formula	case	theory	remark	result
Si(100)-(2×1), with one NH2 and one H on each dimer, and every NH2 on the same side of the row	C atom (bonded to 3 H and N; one of 8 alike) of intact adsorbed Zr(NMe2)4, coverage 0.85 per nm²	r²SCAN ΔSCF on r²SCAN+rVV10 geometries	its lab check passed, but had no case like this	C 1s core-level binding energy (CLBE, from the surface's pre-adsorption vacuum level, aligned to one measured peak) 289.71 eV
bare (111) face of Cu<sub>2</sub>O	C atom (bonded to H, 2 C and Ru, and to Cu of the surface; one of 2 alike) of intact adsorbed Ru(EtCp)2, coverage 0.81 per nm²	HSE06 ΔSCF on r²SCAN+rVV10 geometries	its lab check passed, but had no case like this; another termination may be more stable; the surface is metastable, as it has a lower form	C 1s core-level binding energy (CLBE, from the surface's pre-adsorption vacuum level, aligned to one measured peak) 290.33 eV
α-cristobalite SiO2(101) with 4.9 single silanols per nm²	C atom (in a molecule with no bond to the surface; bonded to 3 H and N; one of 10 alike) of intact adsorbed Ta(NMe2)5, coverage 0.61 per nm²	PBEsol ΔSCF on r²SCAN+rVV10 geometries	its lab check passed, but had no case like this; at best metastable, as a reacted form is lower	C 1s core-level binding energy (CLBE, from the surface's pre-adsorption vacuum level, aligned to one measured peak) 290.48 eV
pristine Re(0001)	C atom (in C3H9Si; bonded to 3 H and Si; one of 2 alike) of the adsorbed product of the step SiMe3(NMe2) → SiMe3* + NMe2*, coverage 0.95 per nm²	RPBE ΔSCF on r²SCAN+rVV10 geometries	its lab check passed, but had no case like this; the product may have lower forms	C 1s core-level binding energy relative to E<sub>F</sub> (calibrated against one experimental peak) 283.76 eV
hydroxylated wurtzite ZnO(0001) surface with 5.6 OH per nm² in bridge sites	C atom (bonded to 2 H, C and Zn) of intact adsorbed ZnEt2, coverage 0.92 per nm²	HSE06 ΔSCF on r²SCAN+rVV10 geometries	its lab check passed, but had no case like this; the slab has an unscreened polarization field; the slab's own field lowers the top's lines by roughly 0.2 eV against the substrate's; at best metastable, as a reacted form is lower; a bond of the surface opens	C 1s core-level binding energy (CLBE, from the surface's pre-adsorption vacuum level, aligned to one measured peak) 287.24 eV
pristine W(110)	C atom (in C2H6Ga; bonded to 3 H and Ga) of the adsorbed product of the step GaMe3 → GaMe2* + Me*, coverage 0.88 per nm²	PBEsol ΔSCF on r²SCAN+rVV10 geometries	its lab check passed, but had no case like this; the product may have lower forms	C 1s core-level binding energy relative to E<sub>F</sub> (calibrated against one experimental peak) 283.53 eV
amorphous Al2O3 with 7.2 F per nm²	C atom (bonded to H and 2 C; one of 3 alike) of intact adsorbed MgCp2, coverage 0.90 per nm²	r²SCAN ΔSCF on r²SCAN+rVV10 geometries	its lab check passed, but had no case like this; one small patch, and a learned potential made the glass; the surface is metastable, as it has a lower form; partly dissociated, with a bond stretched by over 18%; a bond of the surface opens	C 1s core-level binding energy (CLBE, from the surface's pre-adsorption vacuum level, aligned to one measured peak) 290.73 eV
clean (0001) surface of β-Si<sub>3</sub>N<sub>4</sub>	C atom (bonded to H, 2 C and Co; one of 5 alike) of intact adsorbed CoCp(CO)2, coverage 0.67 per nm²	r²SCAN ΔSCF on r²SCAN+rVV10 geometries	its lab check passed, but had no case like this; the surface is metastable, as it has a lower form	C 1s core-level binding energy (CLBE, from the surface's pre-adsorption vacuum level, aligned to one measured peak) 290.37 eV
bare (110) face of NiAl	C atom (in a molecule with no bond to the surface; bonded to 3 H and N; C-N 1.45 Å; one of 2 alike) of intact adsorbed Ta(NMe2)5, coverage 1.08 per nm²	RPBE ΔSCF on r²SCAN+rVV10 geometries	its lab check passed, but had no case like this; the hole is probably overscreened in this small cell; a charge-transfer final state, so the main line may lie higher	C 1s core-level binding energy relative to E<sub>F</sub> (calibrated against one experimental peak) 286.43 eV
pristine Mo(110)	C atom (bonded to H and 2 C, and to 2 Mo of the surface; one of 3 alike) of intact adsorbed MgCp2, coverage 0.89 per nm²	PBEsol ΔSCF on r²SCAN+rVV10 geometries	its lab check passed, but had no case like this; partly dissociated, with a bond stretched by over 18%	C 1s core-level binding energy relative to E<sub>F</sub> (calibrated against one experimental peak) 284.28 eV
clean NiSi(010) (Pnma setting, b the shortest axis)	C atom (bonded to 3 H and B, and to Ni of the surface) of intact adsorbed BMe3, coverage 0.89 per nm²	RPBE ΔSCF on r²SCAN+rVV10 geometries	its lab check passed, but had no case like this; the thin slab distorts; the surface is metastable, as it has a lower form	C 1s core-level binding energy relative to E<sub>F</sub> (calibrated against one experimental peak) 284.09 eV
pristine Co(0001)	C atom (bonded to 2 H and 2 C; one of 2 alike) of intact adsorbed tricarbonyl(1,3-cyclohexadiene)ruthenium, coverage 1.19 per nm²	PBEsol ΔSCF on r²SCAN+rVV10 geometries	its lab check passed, but had no case like this; the hole is probably overscreened in this small cell; a charge-transfer final state, so the main line may lie higher	C 1s core-level binding energy relative to E<sub>F</sub> (calibrated against one experimental peak) 284.81 eV
pristine Ta(110)	C atom (in C2H6N; bonded to 3 H and N; one of 2 alike) of the adsorbed product of the step Ti(NMe2)4 → Ti(NMe2)3* + NMe2*, coverage 0.81 per nm²	RPBE ΔSCF on r²SCAN+rVV10 geometries	its lab check passed, but had no case like this; the product may have lower forms	C 1s core-level binding energy relative to E<sub>F</sub> (calibrated against one experimental peak) 285.43 eV
pristine hexagonal La<sub>2</sub>O<sub>3</sub>(0001)	C atom (bonded to 3 H and N; one of 8 alike) of intact adsorbed Hf(NMe2)4, coverage 0.83 per nm²	r²SCAN ΔSCF on r²SCAN+rVV10 geometries	its lab check passed, but had no case like this; a little less sure, as it converged slowly	C 1s core-level binding energy (CLBE, from the surface's pre-adsorption vacuum level, aligned to one measured peak) 290.08 eV
Ru(0001)-(2×2) with 0.25 ML of O in hcp sites	C atom (bonded to 2 H, N and C) of intact adsorbed HNEtMe, coverage 0.99 per nm²	PBEsol ΔSCF on r²SCAN+rVV10 geometries	its lab check passed, but had no case like this	C 1s core-level binding energy relative to E<sub>F</sub> (calibrated against one experimental peak) 285.37 eV
bare (110) face of InP	C atom (bonded to H and 2 C; one of 3 alike) of intact adsorbed pyridine, coverage 0.68 per nm²	r²SCAN ΔSCF on r²SCAN+rVV10 geometries	its lab check passed, but had no case like this; less sure, as electrons probably drifted into a level that the hole pulls down	C 1s core-level binding energy (CLBE, from the surface's pre-adsorption vacuum level, aligned to one measured peak) 290.38 eV